| formula | case | theory | remark | segregation energy from a substitutional site in bulk Cu (negative if bound) (most stable site) [eV] |
|---|---|---|---|---|
| iron impurity at the CSL Σ5 (310)[001] symmetric tilt boundary in fcc copper | one solute atom per 0.81 nm² | r²SCAN | this method missed its lab check | -0.27 |